Q: What does rev-vdW-DF2 give for MoOF2* dissociation to MoF2* + O* at the (110) surface of molybdenum (remark: this method missed its lab check; the saddle has no imaginary mode on a rigid slab; the barrier may be too low, as DFT didn't follow the whole path)?
A: The activation barrier from the adsorbed reactant is 0.24 eV.